DFT results

Q: What does DD-RSH-CAM give for As on O's site in alpha-Al2O3 (R-3c)?
A: The nearest-neighbor As-Al distance (charge state 0) is 2.15 Å, the off-center displacement of As (charge state 0) is 0.21 Å, the nearest-neighbor As-Al distance (charge state -1) is 2.12 Å and the off-center displacement of As (charge state -1) is 0.15 Å.